Relaxed structures from a DFT study of the reaction O-H* + (O)2TiCl2* → (O)3TiCl* + HCl (later ligand exchange; following O-H* + TiCl4 → O-TiCl3* + HCl and then O-H* + O-TiCl3* → (O)2TiCl2* + HCl; the grafted Ti is bonded to two O and one OH of the surface) on hydroxylated α-Al2O3(0001), with 15.3 bridging OH per nm²

They can include metastable forms and reference structures, such as a clean host or a free molecule. Learned potentials proposed many of the starting structures, and made any amorphous part.

A slab (Al49ClH18O84Ti), relaxed in r2SCAN+rVV10 with the first 35 atoms held:
153
Lattice="12.5758 0 0 -6.2879 10.891 0 0 0 22.5" pbc="T T F"
Al 0.001 0 6
Al 8.085 1.556 6
Al 3.594 3.112 6
Al -0.897 4.668 6
Al 7.187 6.224 6
Al 2.696 7.78 6
Al -1.796 9.335 6
O 11.002 0.59 6.137
O 1.299 1.069 6.137
O 3.871 1.453 6.137
O 6.511 2.146 6.137
O 9.383 2.625 6.137
O -0.621 3.009 6.137
O 2.019 3.702 6.137
O 4.892 4.181 6.137
O 7.464 4.565 6.137
O -2.472 5.258 6.137
O 0.401 5.737 6.137
O 2.972 6.121 6.137
O 5.612 6.814 6.137
O -4.091 7.293 6.137
O -1.519 7.677 6.137
O 1.121 8.369 6.137
O 3.994 8.848 6.137
O 6.565 9.233 6.137
O -3.37 9.925 6.137
O -0.498 10.404 6.137
O 2.074 10.789 6.137
Al 5.391 1.038 7.002
Al 0.899 2.594 7.002
Al 8.984 4.149 7.002
Al 4.492 5.705 7.002
Al 0.001 7.261 7.002
Al -4.49 8.817 7.002
Al 3.594 10.373 7.002
Al 2.696 0.519 7.28
Al 10.78 2.073 7.28
Al 6.287 3.63 7.281
Al 1.798 5.189 7.281
Al -2.693 6.744 7.28
Al 5.389 8.298 7.283
Al 0.9 9.854 7.282
O 4.274 0.064 8.281
O 6.789 0.559 8.278
O 9.6 0.938 8.282
O -0.215 1.619 8.278
O 2.296 2.115 8.275
O 5.103 2.486 8.279
O 7.868 3.179 8.283
O 10.379 3.673 8.278
O 0.613 4.044 8.271
O 3.377 4.735 8.274
O 5.892 5.224 8.277
O 8.697 5.6 8.284
O -1.115 6.289 8.279
O 1.399 6.784 8.28
O 4.21 7.158 8.278
O 6.974 7.843 8.285
O -3.091 8.333 8.282
O -0.286 8.711 8.276
O 2.483 9.405 8.28
O 4.995 9.897 8.28
O -4.772 10.263 8.278
Al 3.589 3.116 9.148
Al -0.894 4.668 9.135
Al 7.181 6.22 9.147
Al -6.281 10.889 9.149
Al 8.083 1.554 9.154
Al 2.7 7.783 9.162
Al -1.794 9.333 9.15
Al 5.382 1.037 9.614
Al 0.903 2.59 9.604
Al 8.977 4.154 9.607
Al 4.482 5.707 9.613
Al 0.011 7.265 9.614
Al -4.492 8.812 9.615
Al 3.596 10.374 9.617
O -0.627 3.219 10.447
O 4.701 4.066 10.447
O 8.373 0.138 10.468
O 11.189 0.485 10.48
O 1.114 0.95 10.456
O 3.853 1.671 10.465
O 6.692 2.033 10.467
O 9.191 2.538 10.478
O 2.195 3.604 10.454
O 7.461 4.78 10.48
O -2.29 5.152 10.473
O 0.212 5.625 10.463
O 2.976 6.351 10.462
O 5.801 6.701 10.46
O 8.308 7.177 10.485
O -1.51 7.891 10.474
O 1.308 8.281 10.452
O 3.813 8.747 10.468
O 6.564 9.448 10.47
O -3.181 9.799 10.467
O -0.68 10.299 10.462
Al 2.698 0.505 11.395
Al 10.771 2.079 11.393
Al 6.251 3.612 11.387
Al 1.815 5.217 11.433
Al -2.676 6.743 11.38
Al 5.385 8.289 11.405
Al 0.913 9.869 11.389
Al 12.557 0.004 11.717
Al 8.068 1.592 11.731
Al 3.562 3.121 11.711
Al -0.862 4.661 11.681
Al 7.153 6.228 11.707
Al 2.669 7.798 11.743
Al -1.797 9.354 11.72
O 5.081 2.63 12.547
O 6.951 0.457 12.612
O 9.611 1.155 12.598
O -0.37 1.56 12.61
O 2.402 2.018 12.611
O -1.944 3.552 12.64
O 0.636 4.217 12.604
O 3.169 4.633 12.601
O 6.008 5.112 12.579
O 8.691 5.723 12.639
O -1.276 6.181 12.596
O 1.561 6.668 12.591
O 4.217 7.322 12.56
O 6.778 7.743 12.633
O -2.927 8.2 12.616
H 7.513 8.378 12.647
O -0.257 8.899 12.581
O 2.28 9.337 12.618
O 5.145 9.78 12.609
O -4.766 10.438 12.572
O -2.239 10.864 12.613
H 4.764 0.625 12.69
O 7.589 3.085 12.654
H 9.806 4.038 12.727
H 3.898 5.267 12.689
H 0.651 6.986 12.677
H 3.041 9.939 12.659
H 8.157 3.856 12.75
Ti 0.885 2.616 13.341
H 7.352 0.178 13.439
H 9.795 1.513 13.469
H 5.216 2.807 13.478
H 6.249 4.875 13.476
H -1.481 5.985 13.511
H 8.688 6.177 13.487
H 4.325 7.503 13.493
H -2.526 8.022 13.469
H -0.107 9.208 13.475
H 5.479 9.524 13.472
H -4.502 10.639 13.471
Cl 0.868 2.469 15.596

A slab (Al49ClH18O84Ti), relaxed in r2SCAN+rVV10 with the first 35 atoms held:
153
Lattice="12.5758 0 0 -6.2879 10.891 0 0 0 22.5" pbc="T T F"
Al 0.001 0 6
Al 8.085 1.556 6
Al 3.594 3.112 6
Al -0.897 4.668 6
Al 7.187 6.224 6
Al 2.696 7.78 6
Al -1.796 9.335 6
O 11.002 0.59 6.137
O 1.299 1.069 6.137
O 3.871 1.453 6.137
O 6.511 2.146 6.137
O 9.383 2.625 6.137
O -0.621 3.009 6.137
O 2.019 3.702 6.137
O 4.892 4.181 6.137
O 7.464 4.565 6.137
O -2.472 5.258 6.137
O 0.401 5.737 6.137
O 2.972 6.121 6.137
O 5.612 6.814 6.137
O -4.091 7.293 6.137
O -1.519 7.677 6.137
O 1.121 8.369 6.137
O 3.994 8.848 6.137
O 6.565 9.233 6.137
O -3.37 9.925 6.137
O -0.498 10.404 6.137
O 2.074 10.789 6.137
Al 5.391 1.038 7.002
Al 0.899 2.594 7.002
Al 8.984 4.149 7.002
Al 4.492 5.705 7.002
Al 0.001 7.261 7.002
Al -4.49 8.817 7.002
Al 3.594 10.373 7.002
Al 2.697 0.52 7.28
Al 10.781 2.074 7.279
Al 6.287 3.632 7.282
Al 1.8 5.188 7.282
Al -2.694 6.743 7.279
Al 5.389 8.297 7.282
Al 0.9 9.853 7.281
O 4.276 0.066 8.28
O 6.789 0.559 8.278
O 9.6 0.934 8.281
O -0.214 1.619 8.279
O 2.3 2.114 8.28
O 5.103 2.486 8.282
O 7.869 3.179 8.28
O 10.382 3.672 8.275
O 0.615 4.043 8.275
O 3.377 4.735 8.277
O 5.891 5.227 8.276
O 8.7 5.602 8.279
O -1.114 6.287 8.281
O 1.397 6.781 8.281
O 4.207 7.159 8.278
O 6.973 7.846 8.281
O -3.09 8.335 8.277
O -0.287 8.711 8.277
O 2.48 9.404 8.281
O 4.993 9.896 8.281
O -4.772 10.266 8.278
Al 8.084 1.557 9.146
Al -0.894 4.665 9.136
Al -1.796 9.334 9.144
Al -6.282 10.888 9.148
Al 3.591 3.12 9.161
Al 7.184 6.223 9.15
Al 2.697 7.778 9.164
Al 5.39 1.043 9.611
Al 0.909 2.592 9.606
Al 8.98 4.155 9.606
Al 4.485 5.708 9.62
Al 0.005 7.256 9.616
Al -4.495 8.814 9.611
Al 3.591 10.371 9.613
O -0.632 3.217 10.448
O 8.36 0.134 10.468
O 11.193 0.481 10.476
O 1.117 0.953 10.464
O 3.871 1.661 10.481
O 6.698 2.04 10.469
O 9.205 2.521 10.454
O 2.203 3.589 10.466
O 4.71 4.069 10.455
O 7.472 4.799 10.462
O -2.291 5.145 10.473
O 0.207 5.618 10.472
O 2.972 6.349 10.463
O 5.8 6.71 10.459
O 8.305 7.19 10.472
O -1.518 7.882 10.474
O 1.301 8.275 10.451
O 3.803 8.75 10.472
O 6.561 9.454 10.467
O -3.181 9.799 10.46
O -0.684 10.299 10.464
Al 2.708 0.501 11.389
Al 10.776 2.066 11.37
Al 6.295 3.659 11.397
Al 1.818 5.2 11.431
Al -2.699 6.729 11.394
Al 5.375 8.294 11.402
Al 0.903 9.864 11.372
Al 12.562 0.002 11.717
Al 8.077 1.601 11.711
Al 3.626 3.104 11.738
Al -0.895 4.663 11.685
Al 7.157 6.252 11.719
Al 2.654 7.795 11.749
Al -1.805 9.32 11.706
O 6.903 0.508 12.626
O 9.613 1.108 12.563
O -0.36 1.566 12.62
O 2.457 1.998 12.625
O 5.156 2.775 12.618
O 7.686 3.118 12.606
O -2.044 3.552 12.585
O 0.607 4.199 12.612
O 3.16 4.613 12.601
O 6.02 5.145 12.572
O 8.687 5.796 12.623
O -1.28 6.18 12.614
O 1.556 6.652 12.595
O 4.205 7.338 12.56
O 6.765 7.777 12.626
O -2.93 8.205 12.617
H 7.501 8.41 12.632
O -0.253 8.905 12.565
O 2.256 9.352 12.614
O 5.14 9.794 12.613
H 3.028 9.942 12.637
O -4.76 10.44 12.569
O -2.248 10.815 12.628
H 4.832 0.464 12.699
H 8.422 3.748 12.652
H 3.889 5.238 12.734
H 0.638 6.942 12.688
H 5.58 1.992 12.973
Ti 0.932 2.605 13.322
H 7.297 0.205 13.449
H 6.236 4.795 13.438
H 9.777 1.31 13.484
H -1.832 3.327 13.492
H -1.605 5.948 13.486
H 8.658 6.234 13.476
H 4.336 7.475 13.497
H -2.54 8.028 13.475
H -0.089 9.136 13.479
H 5.488 9.505 13.459
H -4.486 10.606 13.472
Cl 0.703 2.534 15.572

A slab (Al49ClH18O84Ti), relaxed in r2SCAN+rVV10 with the first 35 atoms held:
153
Lattice="12.5758 0 0 -6.2879 10.891 0 0 0 22.5" pbc="T T F"
Al 0.001 0 6
Al 8.085 1.556 6
Al 3.594 3.112 6
Al -0.897 4.668 6
Al 7.187 6.224 6
Al 2.696 7.78 6
Al -1.796 9.335 6
O 11.002 0.59 6.137
O 1.299 1.069 6.137
O 3.871 1.453 6.137
O 6.511 2.146 6.137
O 9.383 2.625 6.137
O -0.621 3.009 6.137
O 2.019 3.702 6.137
O 4.892 4.181 6.137
O 7.464 4.565 6.137
O -2.472 5.258 6.137
O 0.401 5.737 6.137
O 2.972 6.121 6.137
O 5.612 6.814 6.137
O -4.091 7.293 6.137
O -1.519 7.677 6.137
O 1.121 8.369 6.137
O 3.994 8.848 6.137
O 6.565 9.233 6.137
O -3.37 9.925 6.137
O -0.498 10.404 6.137
O 2.074 10.789 6.137
Al 5.391 1.038 7.002
Al 0.899 2.594 7.002
Al 8.984 4.149 7.002
Al 4.492 5.705 7.002
Al 0.001 7.261 7.002
Al -4.49 8.817 7.002
Al 3.594 10.373 7.002
Al 2.698 0.52 7.28
Al 10.78 2.074 7.278
Al 6.287 3.631 7.283
Al 1.8 5.189 7.282
Al -2.695 6.743 7.28
Al 5.389 8.296 7.282
Al 0.9 9.853 7.282
O 4.274 0.063 8.281
O 6.789 0.557 8.277
O 9.601 0.933 8.277
O -0.215 1.621 8.278
O 2.296 2.116 8.278
O 5.104 2.485 8.279
O 7.87 3.179 8.28
O 10.382 3.675 8.275
O 0.613 4.045 8.276
O 3.375 4.733 8.277
O 5.892 5.226 8.276
O 8.699 5.603 8.281
O -1.116 6.291 8.283
O 1.396 6.781 8.282
O 4.208 7.157 8.278
O 6.973 7.845 8.283
O -3.09 8.337 8.283
O -0.286 8.711 8.279
O 2.482 9.401 8.279
O 4.995 9.895 8.279
O -4.771 10.266 8.281
Al 8.085 1.554 9.147
Al -0.897 4.67 9.135
Al -1.793 9.334 9.149
Al -6.283 10.888 9.141
Al 3.592 3.118 9.158
Al 7.183 6.221 9.154
Al 2.698 7.777 9.163
Al 5.39 1.042 9.614
Al 0.906 2.597 9.602
Al 8.976 4.155 9.609
Al 4.485 5.702 9.619
Al 0.007 7.262 9.62
Al -4.493 8.813 9.613
Al 3.591 10.367 9.61
O -0.632 3.221 10.448
O 8.37 0.13 10.458
O 11.193 0.481 10.469
O 1.111 0.953 10.46
O 3.856 1.663 10.458
O 6.704 2.034 10.462
O 9.209 2.521 10.45
O 2.197 3.59 10.47
O 4.709 4.067 10.451
O 7.469 4.794 10.471
O -2.294 5.151 10.475
O 0.205 5.622 10.476
O 2.971 6.345 10.463
O 5.799 6.702 10.463
O 8.302 7.194 10.48
O -1.515 7.89 10.483
O 1.303 8.278 10.456
O 3.808 8.745 10.468
O 6.562 9.451 10.467
O -3.181 9.805 10.477
O -0.686 10.299 10.468
Al 2.694 0.512 11.371
Al 10.777 2.071 11.364
Al 6.29 3.626 11.414
Al 1.817 5.2 11.432
Al -2.703 6.743 11.394
Al 5.376 8.285 11.399
Al 0.915 9.874 11.388
Al 8.088 1.595 11.714
Al 3.627 3.106 11.731
Al -0.899 4.671 11.684
Al 7.147 6.229 11.725
Al 2.658 7.789 11.746
Al -1.783 9.347 11.717
Al 6.259 10.888 11.704
O 4.095 0.012 12.566
O 6.954 0.484 12.6
O 9.634 1.109 12.554
O -0.357 1.564 12.616
O 2.449 1.99 12.622
O 5.146 2.698 12.595
O 7.698 3.112 12.606
O -2.045 3.556 12.58
H 8.433 3.743 12.639
O 0.6 4.206 12.62
O 3.158 4.605 12.606
O 6.013 5.108 12.585
O 8.685 5.817 12.636
O -1.291 6.18 12.627
O 1.56 6.648 12.598
O 4.209 7.323 12.556
O 6.758 7.762 12.63
H 7.498 8.391 12.644
O -0.246 8.905 12.584
O 2.273 9.336 12.618
O 5.134 9.786 12.61
H 3.042 9.927 12.643
O -4.783 10.439 12.583
H 5.357 1.758 12.686
H 3.885 5.231 12.744
H 0.646 6.947 12.7
O -2.896 8.227 12.654
Ti 0.927 2.609 13.316
H 6.249 4.754 13.446
H -2.417 7.965 13.444
H 3.854 0.065 13.489
H 7.306 0.233 13.456
H 9.796 1.296 13.478
H -1.853 3.329 13.491
H -1.648 5.909 13.475
H 8.642 6.285 13.474
H 4.335 7.471 13.492
H -0.054 9.183 13.479
H 5.483 9.493 13.454
H -4.673 10.667 13.507
Cl 0.755 2.447 15.57

A slab (Al49ClH18O84Ti), relaxed in r2SCAN+rVV10 with the first 35 atoms held:
153
Lattice="12.5758 0 0 -6.2879 10.891 0 0 0 22.5" pbc="T T F"
Al 0.001 0 6
Al 8.085 1.556 6
Al 3.594 3.112 6
Al -0.897 4.668 6
Al 7.187 6.224 6
Al 2.696 7.78 6
Al -1.796 9.335 6
O 11.002 0.59 6.137
O 1.299 1.069 6.137
O 3.871 1.453 6.137
O 6.511 2.146 6.137
O 9.383 2.625 6.137
O -0.621 3.009 6.137
O 2.019 3.702 6.137
O 4.892 4.181 6.137
O 7.464 4.565 6.137
O -2.472 5.258 6.137
O 0.401 5.737 6.137
O 2.972 6.121 6.137
O 5.612 6.814 6.137
O -4.091 7.293 6.137
O -1.519 7.677 6.137
O 1.121 8.369 6.137
O 3.994 8.848 6.137
O 6.565 9.233 6.137
O -3.37 9.925 6.137
O -0.498 10.404 6.137
O 2.074 10.789 6.137
Al 5.391 1.038 7.002
Al 0.899 2.594 7.002
Al 8.984 4.149 7.002
Al 4.492 5.705 7.002
Al 0.001 7.261 7.002
Al -4.49 8.817 7.002
Al 3.594 10.373 7.002
Al 2.697 0.519 7.28
Al 10.78 2.074 7.279
Al 6.288 3.631 7.281
Al 1.798 5.189 7.282
Al -2.694 6.744 7.28
Al 5.389 8.298 7.282
Al 0.899 9.853 7.282
O 4.275 0.066 8.28
O 6.79 0.56 8.276
O 9.602 0.934 8.28
O -0.214 1.62 8.28
O 2.297 2.116 8.278
O 5.104 2.487 8.279
O 7.869 3.178 8.281
O 10.38 3.673 8.277
O 0.612 4.044 8.276
O 3.377 4.734 8.277
O 5.892 5.226 8.277
O 8.698 5.601 8.28
O -1.116 6.289 8.281
O 1.397 6.78 8.282
O 4.207 7.156 8.279
O 6.972 7.846 8.282
O -3.091 8.336 8.278
O -0.287 8.71 8.277
O 2.482 9.401 8.278
O 4.995 9.896 8.28
O -4.773 10.267 8.279
Al 3.592 3.116 9.149
Al -0.898 4.669 9.137
Al 7.185 6.223 9.148
Al -1.794 9.334 9.15
Al -6.281 10.888 9.148
Al 8.086 1.553 9.151
Al 2.696 7.778 9.162
Al 5.389 1.039 9.613
Al 0.901 2.594 9.605
Al 8.977 4.152 9.609
Al 4.484 5.706 9.616
Al 0.002 7.262 9.618
Al -4.49 8.817 9.613
Al 3.593 10.368 9.612
O 8.367 0.128 10.459
O 11.194 0.48 10.476
O 1.116 0.958 10.465
O 3.863 1.675 10.467
O 6.697 2.035 10.467
O 9.196 2.521 10.463
O -0.638 3.219 10.451
O 2.195 3.6 10.463
O 4.712 4.069 10.456
O 7.467 4.79 10.471
O -2.297 5.151 10.475
O 0.201 5.621 10.473
O 2.972 6.344 10.465
O 5.798 6.702 10.463
O 8.302 7.19 10.473
O -1.516 7.891 10.477
O 1.306 8.272 10.452
O 3.81 8.745 10.469
O 6.565 9.453 10.469
O -3.179 9.807 10.463
O -0.676 10.298 10.459
Al 2.709 0.508 11.391
Al 10.768 2.065 11.371
Al 6.29 3.628 11.397
Al 1.802 5.208 11.433
Al -2.697 6.746 11.396
Al 5.38 8.292 11.399
Al 0.915 9.861 11.384
Al 12.562 0.003 11.718
Al 8.064 1.58 11.725
Al 3.595 3.127 11.71
Al -0.908 4.666 11.687
Al 7.152 6.24 11.712
Al 2.664 7.785 11.744
Al -1.789 9.357 11.717
O 6.95 0.45 12.61
O 9.619 1.107 12.56
O -0.369 1.564 12.624
O 2.44 2.018 12.62
O 5.119 2.643 12.556
O 7.667 3.101 12.628
O 10.52 3.555 12.584
O 0.596 4.204 12.615
O 3.157 4.622 12.611
O 6.032 5.11 12.603
O 8.682 5.809 12.632
O -1.287 6.187 12.611
O 1.555 6.654 12.595
O 4.215 7.318 12.558
O 6.765 7.765 12.626
O -2.925 8.232 12.619
H 7.508 8.391 12.63
O -0.251 8.894 12.575
O 2.28 9.328 12.617
O 5.145 9.786 12.615
H 3.046 9.924 12.637
O -4.76 10.449 12.572
O -2.227 10.87 12.61
H 4.777 0.629 12.687
H 8.412 3.722 12.655
H 3.871 5.268 12.724
H 0.644 6.968 12.688
Ti 0.917 2.609 13.325
H 7.338 0.166 13.441
H 6.401 4.829 13.444
H 9.794 1.28 13.484
H 5.233 2.85 13.483
H -1.856 3.333 13.495
H -1.596 5.974 13.493
H 8.655 6.272 13.472
H 4.332 7.493 13.492
H -2.539 8.055 13.479
H -0.098 9.188 13.472
H 5.506 9.498 13.457
H -4.481 10.616 13.473
Cl 0.73 2.53 15.581
